* V2MnPd8, (100) film, about 13 Å thick (on the ordered crystal's own axes), with Ni for the outermost Pd: PBEsol (remark: doubtful) work function φ 4.03 eV
* F4 Zr1, neutral V_F in a sheet, supercell of 40 atoms, under zirconium-rich conditions: r2SCAN (remark: doubtful: it includes the strain energy of another functional's geometry) energy of formation 1.35 eV
* 6R-TaS2, Mo_Ta (site 1 of 2), 1/8 substitution: LDA (remark: doubtful: it includes the strain energy of another functional's geometry) substitution energy 1.28 eV
* Hf1 O8 Sr4 Ti1 [#65]: PBEsol (remark: doubtful) reciprocal of the direction-averaged inverse hole effective mass 1.491 mₑ
* In1 Ni3 [#221], Mn_In, 1/8 substitution: PBEsol cell parameter a 3.660 Å, avg. dopant–NN distance (12 neighbors) 2.508 Å, lattice volume change on a per-atom basis -1.834 %
* TaNb2W4Cr [C2/m]: r2SCAN cell volume per atom 16.1 Å^3/atom
* (110)-oriented Cu1 Sc1 Sr1 Te3 surface [#63], thickness t = 8.0 Å: HSE06 calculated band gap E_g 1.84 eV
* Au1 In1 Lu1 [#157], Cd_Au (next to 3 In and 6 Lu), 1/9 substitution: optB88-vdW (remark: doubtful: it includes the strain energy of another functional's geometry) substitution energy 1.24 eV
* MgZr2Mo [P4/mmm], neutral H interstitial, 32-atom cell: HSE06 electronic DOS in a window of about ±0.4 eV centered on the Fermi energy 0.674 states/eV per atom
* Hf1 O6 Sn1 Zn2 [#14]: PBEsol reciprocal of the direction-averaged inverse hole effective mass 1.416 mₑ
* Ir1 Rh4 Sb3 Sr2 [#115], neutral V_Rh (site 1 of 3), cell size N_atoms = 30: r2SCAN mean outward relaxation of the nearest neighbours around the defect -0.096 Å, maximum change in position of a host atom 0.111 Å
* Hf2 S7 Se3 Zr3 [#8]: SevenNet-0+D3(BJ) (machine-learned potential) K_0 41 GPa